| Formula | Symmetry | System | Method | Remark | Result |
|---|---|---|---|---|---|
| an isolated pair of neutral Na and P atoms | - | lowest electronic state found, relative to the separate atoms | scalar-relativistic ωB97M-V | not checked against measurements | E_int at R = 0.1 Å 12197.3 eV; E_int at R = 0.125 Å 8565.1 eV; E_int at R = 0.15 Å 6323.0 eV; E_int at R = 0.2 Å 3741.9 eV; E_int at R = 0.25 Å 2358.5 eV; E_int at R = 0.3 Å 1564.7 eV |
| aqueous conversion of [Ni(NO3)(H2O)5]⁺ (octahedral, triplet, ligand bound by 1 O) to [Ni(NO3)(H2O)4]⁺ (octahedral, triplet, ligand bound by 2 O) | - | balanced by liquid water; ligand, in any protonation state: nitrate | r2SCAN-D4/SMD//B3LYP-D4 with no outer waters | not checked against measurements | ΔG° at 25 °C 10.6 kJ/mol |
| HexSH adsorbed on W(110), with half a layer of O in threefold hollows (2×1) | - | coverage 0.88 per nm², intact | r2SCAN+rVV10 | at best metastable, as a reacted form is lower in r2SCAN+rVV10 | Bader net charge on the adsorbed molecule or its fragments 0.01 e; Δφ upon adsorption -1.19 eV |
| N(CH3)3* on Ir(111) | - | 1.03 nm² cell | rev-vdW-DF2 | - | WF at 3.9 per nm² 2.81 eV; q_Bader per adsorbate (average, 3.9 nm⁻²) 0.08 e |
| Hf-O bond breaking by HF2⁻(aq) in HfO2 modeled as a Hf(OH)3-OHf(OH)3 cluster | - | no further explicit waters, etchant at 1 mol/L, a path on which the metal first binds the new group | ωB97M-V/C-PCM//B3LYP-D4 | this method missed its lab check; in ωB97M-V/SMD it lies below a neighboring minimum, so is no barrier from that side; includes the metal's uptake of water; the metal may hold too few waters; with so few waters the separated reactants lie too high, so the etchant seems too reactive; forms with a further bridge, which can be much lower, were left out | relative Gibbs energy of TS1 (Hf-F bond forming and H transfer, 25 °C, separated reactants taken as zero) -7.0 kJ/mol |
| AlSb | F-43m | C on Al's site, charge +1, no free-carrier scattering, 1e20 defects/cm³, 300 K, relaxation-time approximation | HSE06 (partly with r2SCAN force constants) + T-matrix and Boltzmann transport | the same calculation in r2SCAN missed its lab check on dopants that give free carriers; the defect's scattering is probably a little low | 50% accumulation frequency of the lattice thermal conductivity 1.2 THz; phonon mean free path Λ corresponding to a normalized cumulative thermal conductivity of 50% 650 nm |
| interfacial Si dangling bond with two Si and one Ge neighbours at HfO2/SiO2 on Si0.5Ge0.5(001) coherently strained to Si | - | 0.6 Å into the Si0.5Ge0.5 from interface 4, the lower (001) face of Si0.5Ge0.5 against SiO2, total charge 0, reaction: Si• + H2 → Si-H + H | HISS + transition-state theory with a kT/h prefactor | one path at one site in one model; the released atom ends up bonded, not free; more than one step, with one saddle converged; the products have a lower arrangement; the same calculation in HSE06 missed its lab check | log10 of the ZPE-corrected reverse rate constant in s⁻¹ at 125 °C 5.2; log10 of the ZPE-corrected reverse rate constant in s⁻¹ at 400 °C 8.6 |
| gas-phase reaction SiH3N(CH3)2 + CH3OH → SiH3OCH3 + HN(CH3)2 | - | - | ωB97M-V//ωB97X-D3(BJ) | - | H(products) − H(reactants) at 298 K -40.8 kJ/mol; ΔG_rxn (100 °C, 1 bar) -41.7 kJ/mol; ΔG_rxn (200 °C, 1 bar) -41.7 kJ/mol; ΔG_rxn (300 °C, 1 bar) -41.6 kJ/mol; ΔG_rxn (400 °C, 1 bar) -41.5 kJ/mol |
| amorphous Ta2O5 with 4.7 OH/nm² | - | reaction MoOCl4 → MoOCl3* + Cl* (with one of the surface's O pulled off it and onto the Mo), 1.27 nm² cell, gas at 10 Pa | transition-state theory on r2SCAN+rVV10 | this method missed its lab check on sticking probabilities; a lower path may exist; includes a surface proton's move; one patch of a glass that a learned potential made; the slab has a lower form; with estimated vibrations | log10 of the first-order pre-exponential factor for reaction of the adsorbed species in s⁻¹ at 250 °C 12.2; base-10 logarithm of the unimolecular rate constant from the adsorbed state in s⁻¹ at 250 °C 8.5 |
| polar orthorhombic (Pca21) ZrO2 with La on 6.25% of the cation sites, compensating vacancies on 1.56% of the O sites and uncompensated vacancies on 1.56% of the O sites | - | stress-free, one quasi-random Zr30La2O62 cell | r2SCAN+rVV10 | not checked against measurements; the gap is narrow, which makes responses unsure | isotropic aggregate bulk modulus, (KV + KR)/2 193 GPa; Hill average of the shear modulus, μH 97 GPa |
| O interstitial in a TaN(001)/amorphous Al2O3/TaN(001) stack with 4.8 additional O per nm² | - | 8.8 Å from the electrode's outer plane at interface 2, in the amorphous Al2O3, 8.0×10¹³ per cm² | HSE06 | one site in one model | defect charge state with EF aligned to the electrode Fermi level -2 e; Bader electron transfer from the defect to the electrode -0.78; nearest-neighbor distance of the O atom, to Al 1.8 Å; Bader charge on O -1.72 e |
| amorphous SiO2 with 4.1 OH/nm² | - | reaction O-H* + Hf(MeCp)2Me(OMe) → O-Hf(MeCp)2(OMe)* + CH4 (Hf(MeCp)2Me(OMe) = methoxo(methyl)bis(methylcyclopentadienyl)hafnium) at a full inhibitor layer of acetic acid (bound by AcOH + OH* → C2H3O2* + H2O; 3.4 per nm²), less one molecule per cell,, 1.45 nm² cell, gas at 10 Pa | transition-state theory on r2SCAN+rVV10 | not checked against measurements; one patch of a glass that a learned potential made; the slab has a lower form; with estimated vibrations | Arrhenius activation energy of the surface reaction starting from the adsorbed state at 250 °C 1.03 eV; log10 of the first-order pre-exponential factor for reaction of the adsorbed species in s⁻¹ at 250 °C 13.0; base-10 logarithm of the unimolecular rate constant from the adsorbed state in s⁻¹ at 250 °C 3.0; log kb (base 10, backward reaction, s⁻¹) at 250 °C -7.2; log10 of the reaction probability per surface collision at 250 °C -6.5 |
| lanthanum-substituted tetragonal ZrO2 (P42/nmc) with a cation doping level of 12.5%, a compensating vacancy concentration of 3.12% of O sites and sequential dopant filling of adjacent cation layers parallel to (010) of the ferroelectric phase | - | stress-free, Zr28La4O62 cell | PBEsol | not checked against measurements; the tetragonal cell is distorted, and is tetragonal only on average | mean electronic dielectric constant 5.44 |
| hydroxylated monoclinic ZrO2(-111), with 4.5 bridging OH per nm² | - | reaction [C5H13O2Si]* + Ru(EtCp)2 → EtCp* + [C5H13O2Si]Ru(EtCp)* (Ru(EtCp)2 = bis(ethylcyclopentadienyl)ruthenium) at a full inhibitor layer of trimethoxy(propyl)silane (bound by Si(nPr)(OMe)3 + H* → SiC5H13O2* + CH4O; 2.3 per nm²), 1.33 nm² cell, gas at 10 Pa | transition-state theory on rev-vdW-DF2//r2SCAN+rVV10 | not checked against measurements; from a constrained structure, not a true saddle; with estimated vibrations | base-10 logarithm of the unimolecular rate constant from the adsorbed state in s⁻¹ at 250 °C -39.1 |
| Mg/Si co-substituted wurtzite AlN with cation-site fractions of 16.7% Mg and 16.7% Si | - | (0001) film at 0% biaxial strain, one quasi-random Al32Mg8Si8N48 cell | r2SCAN+rVV10 | - | ECN of N 3.7; mean bond length of nitrogen atoms 1.870 Å |
| amorphous InGaZnO4 with 6.9 OH/nm² | - | (dimethylamino)trimethylsilane adsorbed, 1.16 nm² cell | transition-state theory on ωB97M-V//r2SCAN+rVV10 | not checked against measurements; one patch of a glass that a learned potential made; the slab has a lower form | Arrhenius activation energy of molecular desorption at 250 °C 0.91 eV; log10 of the rate coefficient for molecular desorption in s⁻¹ at 150 °C 8.4; log10 of the rate coefficient for molecular desorption in s⁻¹ at 250 °C 10.5; log10 of the rate coefficient for molecular desorption in s⁻¹ at 350 °C 11.9; log10 of the rate coefficient for molecular desorption in s⁻¹ at 450 °C 12.9 |
| the gas-phase ion-pair formation e⁻ + Pt(OH) → Pt⁺ + OH⁻ + e⁻ | - | - | PBE0-D3(BJ)//ωB97X-D3(BJ) | not checked against measurements | minimum energy thermochemically required for the reaction at 0 K 10.37 eV |
| loss of one H atom from adsorbed AlHF to the Mo(110) surface, leaving AlF* and H* | - | - | rev-vdW-DF2 | - | breaking Al-H bond distance at the TS 2.19 Å; ν‡ (magnitude of the imaginary frequency, fixed slab) 434 cm⁻¹; q_ads(TS), net Bader charge 0.01 e |
| gas-phase dissociative electron attachment e⁻ + Ga(iPr)2 → Ga(iPr) + iPr⁻ | - | - | ωB97M-V//ωB97X-D3(BJ) | not checked against measurements | minimum energy thermochemically required for the reaction at 0 K 1.32 eV |
| SiGe (F-43m) with Tl on 1.56% of the Ge sites (3.7×10²⁰ cm⁻³) | - | ordered alloy, periodic array of neutral dopants, at the undoped r2SCAN lattice, no spin-orbit coupling | TASK on r2SCAN geometries | the same calculation in HSE06 missed its lab check | theoretical doping-induced band gap change between the host-like band edges -0.117 eV |
| single Al atom inserted into the a-Si:H network at 10 at.% H | - | charge +1, mean over cells' lowest sites | r2SCAN | a learned potential made the glass | M_tot 0 μB |
| amorphous indium zinc oxide with an atomic In:Zn ratio of 5:1 | - | O atom (bonded to 2 In and 2 Zn; 3.03 Å from the defect) at an O vacancy (charge +2; the missing O was bonded to 4 In; nearest metals In at 2.3 Å, In at 2.5 Å, In at 2.6 Å, In at 2.7 Å and Zn at 3.2 Å) | r2SCAN | not checked against measurements; a learned potential made the glass; without the cell's charged background, about 0.2 eV higher per unit of positive charge; with the core hole its sign may differ | O 1s binding energy shift in the initial-state approximation, relative to the O mean in the pristine film 0.43 eV; initial-state O 1s core-level shift (CLS) from the same atom's binding energy in the pristine structure 0.10 eV |
| amorphous In-Ga-Zn oxide (In:Ga:Zn = 1:1:2) | - | O atom (bonded to 2 In and 1 Ga; 2.64 Å from the defect) at an O vacancy holding two H (charge 0; as two H on metals; the missing O was bonded to 1 In and 3 Zn; nearest metals Zn at 1.8 Å, In at 2.1 Å, Zn at 2.1 Å, Zn at 2.6 Å and Zn at 3.5 Å) | r2SCAN | such values missed their lab check; a learned potential made the glass; the sign means little, as η is near 1 | ¹⁷O NMR quadrupolar coupling parameter C_Q 5.39 MHz; EFG asymmetry parameter η 0.90 |
| the aqueous conversion of [Ti(C2H7O7P2)(OH)(H2O)3]²⁺ (octahedral, singlet, ligand bound by 2 phosphoryl O, protonated at alcohol O and phosphoryl O ×3) to [Ti(C2H8O7P2)(OH)2(H2O)3]²⁺ (octahedral, singlet, ligand bound by 1 phosphoryl O, protonated at alcohol O and phosphoryl O ×4) | - | balanced by liquid water; ligand, in any protonation state: 1-hydroxyethane-1,1-diphosphonate | ωB97M-V/SMD//B3LYP-D4 with no outer waters | not checked against measurements | ΔG° at 25 °C 22.7 kJ/mol |
| gaseous ZrF | - | name: zirconium monofluoride | B2GP-PLYP-D3(BJ)//ωB97X-D3(BJ) | not checked against measurements; a ground state's spin is unsure; spin-contaminated | adiabatic ionization energy 6.70 eV; EA (vertical) 0.64 eV; adiabatic EA 0.71 eV |
| Br-loss channel forming SiHF2⁻ in DEA to gaseous SiHF2Br | - | - | ωB97M-V//ωB97X-D3(BJ) | not checked against measurements | minimum energy thermochemically required for the reaction at 0 K 2.39 eV |
| gas-phase protolysis InCp + HCOOH → In(HCOO) + CpH | - | - | transition-state theory with Eckart tunneling on PW6B95-D3(BJ)//ωB97X-D3(BJ) | the same calculation in ωB97M-V missed its lab check on rates | log₁₀ of the rate coefficient in cm³ molecule⁻¹ s⁻¹ at 100 °C in the high-pressure limit -20.4; log₁₀ of the rate coefficient in cm³ molecule⁻¹ s⁻¹ at 200 °C in the high-pressure limit -19.1; log₁₀ of the rate coefficient in cm³ molecule⁻¹ s⁻¹ at 300 °C in the high-pressure limit -18.2; log₁₀ of the rate coefficient in cm³ molecule⁻¹ s⁻¹ at 400 °C in the high-pressure limit -17.5 |
| gaseous VO2(OH) | - | name: hydroxodioxovanadium | ωB97M-V without VV10//ωB97X-D3(BJ) | - | μ_tot 3.18 D |
| non-crystalline In–Ga–Zn oxide with [In]:[Ga]:[Zn] = 1:3:2 | - | In atom (with a share of the trapped electrons; neighbours O at 2.06, 2.17, 2.24 and 2.43 Å; nearest metal Ga at 2.57 Å; 4.96 Å from the defect) at an O vacancy holding one H (charge -1; as H on metal; the missing O was bonded to 2 Ga and 1 Zn; nearest metals Zn at 1.9 Å, Ga at 2.0 Å, Ga at 2.7 Å, Ga at 3.2 Å and In at 3.4 Å) | LAK on r2SCAN geometries | such values missed their lab check, which had only other elements; a learned potential made the glass; metals trap two of the electrons, and in HSE06 such forms are almost never as stable as charge +1 | ¹¹⁵In quadrupole coupling C_Q (eQV_zz/h) 520 MHz; EFG asymmetry parameter η 0.78 |
| O impurity at the Σ7 (321)[-111] symmetric tilt grain boundary of face-centered cubic Rh | - | most stable site, one solute atom per 0.81 nm² | r2SCAN | - | shortest O-Rh distance from the solute 2.03 Å; atoms-in-molecules (AIM) charge of the O solute atom -0.90 e; Voronoi volume VV of solute O 10.4 Å3 |
| amorphous HfO2/amorphous InGaZnO4 heterostructure | - | mean line of the regular Zn atoms inside the amorphous InGaZnO4 in a stack | r2SCAN ΔSCF on HSE06 geometries | one small model of the interface | Zn 2p3/2 binding energy relative to the valence band maximum of amorphous InGaZnO4, calibrated to one measured peak 1019.77 eV |
| β-Si3N4 | - | Pt substitutional on Si, net spin 1 μB at charge +1 and 0 μB at charge 0 | r2SCAN + one-dimensional multiphonon theory with HSE06 coupling | depends on where the coupling is taken; such values missed their lab check badly, and real capture can be far faster | hole capture cross-section σp at 300 K via direct multiphonon emission, defect charge q = 0 before capture 1.7e-15 cm² |